We ran MACE-MPA-0+D3(BJ) (machine-learned potential) on In2SeS (P-3m1) and found that its bulk elastic modulus is 33 GPa. When ScTaPt₂Ga₂ (No. 26) is calculated with MACE-MPA-0 (machine-learned potential), the bulk elastic modulus is 167 GPa.